Formula	Symmetry	Case	Functional	Result
rubidium silver telluride RbAgTe	Pmma, no. 51	-	r2SCAN	formation energy -0.72 eV per atom
cesium manganese fluoride Cs$_8$Mn$_5$F$_{24}$	P4/mmm, no. 123	-	r2SCAN+U	density 4.29 g/cm³; energy above competing phases 17 meV/atom
Np-Zr-Ru-Pb compound Np$_3$Zr$_3$Ru$_4$Pb$_2$	P4/mmm, no. 123	-	PBE	magnetic moment 0.21 μB per atom
LiNbI$_2$Br$_4$	C2, no. 5	-	HSEsol	formation energy -0.99 eV per atom
Hf-Zr-Bi compound HfZr$_2$Bi$_3$	Cmcm, no. 63	-	r2SCAN	formation energy -0.41 eV per atom
strontium cobalt iron oxide Sr$_2$CoFeO$_6$	I4/mmm, no. 139	-	r2SCAN+U	formation energy -2.06 eV per atom
La-Ir-In compound LaIrIn$_2$	Cmcm, no. 63	-	PBE	formation energy -0.57 eV per atom
molybdenum chloride MoCl$_3$	P-31m, no. 162	-	r2SCAN+U	magnetic moment 0.00 μB per atom
Na-Pt-Au compound Na$_{11}$Pt$_2$Au$_7$	C2/m, no. 12	-	r2SCAN	volume 20.8 Å³ per atom
RbSn	C2/c	-	mBJ	computed excess of the least direct gap over the band gap in mBJ 0.13 eV
Ta4Pt5Sn5	I-4	-	PBE	formation energy -0.48 eV per atom
CsCoO2	Fdd2	-	HSE06	band gap by HSE06 3.07 eV
silver mercury gold oxide AgHg$_2$AuO$_4$	P-1, no. 2	-	HSE06	computed least direct gap 1.66 eV
thallium manganese palladium fluoride Tl$_2$MnPdF$_6$	Fm-3m, no. 225	-	r2SCAN+U	density 7.32 g/cm³; energy above competing phases 17 meV/atom
iron titanium niobium oxide Fe$_3$Ti$_2$Nb$_2$O$_{12}$	C2/m, no. 12	-	PBE	volume 11.3 Å³ per atom
NpAuHg	P63/mmc	-	r2SCAN	formation energy -0.50 eV per atom
Mn-Rh-Sn compound MnRhSn	P4/nmm, no. 129	-	r2SCAN	density 8.41 g/cm³; energy above competing phases 48 meV/atom; cohesive energy 4.35 eV/atom; states at Fermi level 0.34 per eV per atom
sodium indium niobium oxide Na$_2$InNbO$_2$	P-6m2, no. 187	-	r2SCAN	volume 15.0 Å³ per atom
VO(AsO4)	P4/n	-	PBE	formation energy -1.69 eV per atom
cesium indium aluminum hydride Cs$_2$InAlH$_6$	Cmcm, no. 63	-	r2SCAN	formation energy -0.26 eV per atom
PBrCl$_8$	Cm, no. 8	-	r2SCAN+D4	magnetic moment 0.00 μB per atom
thallium lanthanum selenide TlLaSe$_2$	R-3m, no. 166	-	HSE06	magnetic moment 0.00 μB per atom
ThOsO$_4$F$_4$	F-43m, no. 216	-	DD-r2SCANH with spin-orbit coupling	computed band gap 7.04 eV
La4B2Cl5	Immm	no spin	r2SCAN	shear modulus 19.6 GPa; Young's modulus 49.2 GPa
La2O2Te	I4/mmm	-	HSE06	computed least direct gap 3.05 eV
AgMgF3	R-3c	-	HSE06	computed least direct gap 4.68 eV; density 5.15 g/cm³; energy above competing phases -17 meV/atom
Ru(SeO$_3$)$_2$	P-1, no. 2	-	r2SCAN	computed least direct gap 0.06 eV
Pb$_2$YSbO$_6$	Fm-3m, no. 225	-	DD-r2SCANH with spin-orbit coupling	computed band gap 3.73 eV
lithium aluminum chromium oxide Li$_2$AlCrO$_4$	R-3m, no. 166	-	constrained RPA (on PBEsol's bands without spin)	repulsion U in the frontier d bands by constrained RPA 4.1 eV; Hund's coupling J in the frontier d bands by constrained RPA 0.46 eV; ratio U/W of the frontier d bands by constrained RPA 2.13; ratio of the cost of moving an electron between two ions to its orbitals' spread by hopping 2.31
lithium magnesium aluminum fluoride LiMgAlF$_6$	R3, no. 146	-	r2SCAN	density 3.05 g/cm³; energy above competing phases 25 meV/atom; cohesive energy 5.05 eV/atom
ordered Na$_{0.4}$Li$_{0.6}$N$_3$	P-1, no. 2	-	HSE06	computed band gap 5.12 eV
LaSiP$_3$	P2$_1$, no. 4	-	HSE06	computed band gap 1.07 eV